First-principles data

- Ca1 Mg1 Mo2 O8 (space group P422): PBEsol (remark: doubtful) hole effective mass (harmonic mean over directions) 1.801 m_0
- Ba1 Ca1 H2 Mg2 P2 (space group Imma): r²SCAN hole effective mass (harmonic mean over directions) 1.024 m_0, energy of mixing ΔE_mix (reference states: BaMgPH and CaMgPH, both in space group P4/nmm) 12.81 meV per atom
- MgCd3Se4 (space group P-43m): WC hole effective mass (harmonic mean over directions) 0.228 m_0
- Na2LiCa6N3Se3 (space group C2/m): PBEsol (remark: doubtful: it relaxed to a cell whose proportions differ from the given one's by over 8%) hole effective mass (harmonic mean over directions) 0.395 m_0, energy of mixing ΔE_mix (reference states: LiCa2NSe and NaCa2NSe, both in space group P4/mmm) -1.144 meV per atom
- ZnPS3 (space group P-1), sheet, 1 layer: r²SCAN+D3(BJ) (remark: doubtful) hole effective mass (harmonic mean over directions) 0.774 m_0
- Li4 N2 Zn1 (space group R-3m): mBEEF hole effective mass (harmonic mean over directions) 1.240 m_0
- Al1 Sb1 Te1 Zn1 (space group R3m): TM hole effective mass (harmonic mean over directions) 0.213 m_0
- TiSnPtS6 (space group Cm), sheet, 2 layers: r²SCAN+rVV10 hole effective mass (harmonic mean over directions) 0.373 m_0
- F6 In1 Rh1 (space group C2/m), freestanding sheet, 1-layer: r²SCAN+D3(BJ) hole effective mass (harmonic mean over directions) 4.976 m_0
- Cd1 Hg5 O6 (space group P-1): rev-vdW-DF2 (remark: doubtful) hole effective mass (harmonic mean over directions) 1.140 m_0
- Al2 Se4 Te1 (space group I4/m): MGGAC hole effective mass (harmonic mean over directions) 1.099 m_0
- lonsdaleite (carbon): GFN1-xTB (tight binding) hole effective mass (harmonic mean over directions) 0.549 m_0; vs experiment: C (diamond, Fd-3m): hole mass = 1.1 m_e (single crystal, 1e+16 carriers per cm³, 300 K, type IIb, p-type, optical)
- orthorhombic silicon diphosphide (space group Pnma), freestanding sheet, 2-layer slab: r²SCAN+rVV10 hole effective mass (harmonic mean over directions) 8.012 m_0
- SbAs3Se8 (space group Cm): rev-vdW-DF2 hole effective mass (harmonic mean over directions) 0.208 m_0, energy of mixing ΔE_mix (reference states: AsSe2 and SbSe2, both in space group C2/m) 7.389 meV per atom
- Ba1 Bi1 Cl1 Sr1 (space group Cm): rMS-RPBEl hole effective mass (harmonic mean over directions) 0.493 m_0
- Ga4 Mn3 O12 Y1 (space group Im-3): PBEsol (remark: not the ground state) hole effective mass (harmonic mean over directions) 2.623 m_0, shear modulus (VRH average) 98.86 GPa, E_VRH 256.7 GPa, elastic stiffness constant C11 335.3 GPa, elastic stiffness constant C12 150.8 GPa, elastic stiffness constant C44 103.5 GPa